Simulation summary

## fluorite-type barium difluoride, neutral H interstitial, 24-atom supercell
r²SCAN+D4 results
total magnetic moment per cell: 1 μ_B
largest local magnetic moment (spin contribution): 0.835 μ_B

## Ga$_{2}$Al$_{2}$N$_{3}$P in Cmm2, no. 35, substitutional Er impurity at the Al site, 1/8 substitution
GGA-PBEsol results
total magnetic moment per cell: 3 μ_B
largest local magnetic moment (spin contribution): 2.776 μ_B

## Cu4TiTe4 in I-42m, Bi substituting for Te, 1 in 16
GGA-PBEsol results
remark: doubtful
total magnetic moment per cell: 0.307 μ_B
largest local magnetic moment (spin contribution): 0.111 μ_B

## Hf$_{3}$Zr$_{2}$S$_{9}$Se in P3m1, no. 156, substitutional P impurity at the S site (site 7 of 9), 1/27 substitution
r²SCAN+D3(BJ) results
total magnetic moment per cell: 1 μ_B
largest local magnetic moment (spin contribution): 0.383 μ_B

## RbKMnF$_{6}$ in F$\bar{4}$3m, no. 216, neutral Rb vacancy, 36-atom supercell
r²SCAN+rVV10 results
total magnetic moment per cell: 11 μ_B
largest local magnetic moment (spin contribution): 2.393 μ_B

## AgCuHgSiSe$_{4}$ in I$\bar{4}$, no. 82, substitutional In impurity at the Hg site, 1/4 substitution
r2SCAN meta-GGA results
remark: doubtful
total magnetic moment per cell: 0.476 μ_B
largest local magnetic moment (spin contribution): 0.098 μ_B

## Ca$_{6}$Si$_{2}$O in P2$_{1}$/c, no. 14, substitutional Ti impurity at the Ca site (site 1 of 3), 1/24 substitution
r2SCAN meta-GGA results
total magnetic moment per cell: 2 μ_B
largest local magnetic moment (spin contribution): 1.379 μ_B

## chalcopyrite ZnSiAs2 in I-42d, Ni substituting for Zn, 1 in 8
vdW-DF results
remark: doubtful: the moment doesn't fit the electron count, so bands are partly filled on this k-mesh
total magnetic moment per cell: 1.299 μ_B
largest local magnetic moment (spin contribution): 0.672 μ_B

## tin oxalate in C2/c, no. 15, substitutional P impurity at the C site, 1/12 substitution
r2SCAN meta-GGA results
total magnetic moment per cell: 1 μ_B
largest local magnetic moment (spin contribution): 0.109 μ_B

## KCr$_{3}$O$_{8}$ in P$\bar{1}$, no. 2, neutral O vacancy (site 1 of 3), 36-atom supercell
PBEsol+U results
total magnetic moment per cell: 11 μ_B
largest local magnetic moment (spin contribution): 2.797 μ_B

## CsLaIn$_{2}$I$_{6}$ in R3, no. 146, substitutional Cd impurity at the In site (site 1 of 2), 12.5% Cd substitution
r2SCAN meta-GGA results
total magnetic moment per cell: 1 μ_B
largest local magnetic moment (spin contribution): 0.464 μ_B

## HfSHBr, substitutional Ta impurity at the Hf site in a sheet, 1/9 substitution
LAK results
total magnetic moment per cell: 1 μ_B
largest local magnetic moment (spin contribution): 0.600 μ_B

## Fe$_{6}$PdNi$_{5}$ in Cmmm, no. 65, neutral Fe vacancy (next to 4 Fe, 6 Ni and 2 Pd), 36-atom supercell
HSE06 hybrid DFT results
remark: doubtful
total magnetic moment per cell: 65.05 μ_B

## B3 beryllium monosulfide, substitutional Mn impurity at the Be site, 1/27 substitution
PBEsol+SOC results
total magnetic moment per cell: 5 μ_B
largest local magnetic moment (spin contribution): 4.083 μ_B
largest single-atom μ$_{orb}$ (magnitude): 0.004 μ_B

## calcium metastannate in P2$_{1}$/c, no. 14, substitutional N impurity at the O site (next to 1 Sn), 1/24 substitution
Hartree-Fock results
total magnetic moment per cell: 1 μ_B
largest local magnetic moment (spin contribution): 0.813 μ_B

## La$_{2}$NiPtO$_{6}$ in C2/m, no. 12, substitutional Cu impurity at the Ni site, 1/4 substitution
r2SCAN meta-GGA results
remark: not the ground state
total magnetic moment per cell: 7 μ_B
largest local magnetic moment (spin contribution): 1.618 μ_B